1. free-standing HfO2 slab (parent phase: polar orthorhombic Pca21, orientation: (111), cation layers: 4), c as the polar axis, uptake of 4 H2O per surface plus transfer of 1 H⁺ from the positive to the negative surface, cell area 45 Å²: r2SCAN+rVV10 (remark: not checked against measurements) tensile surface stress along the 7.11 Å in-plane lattice vector (compression negative) -0.08 N/m, surface stress τ transverse to the 7.11 Å unit-cell edge (τ > 0 tensile) 0.30 N/m, surface shear stress magnitude along the 7.11 Å cell vector 0.35 N/m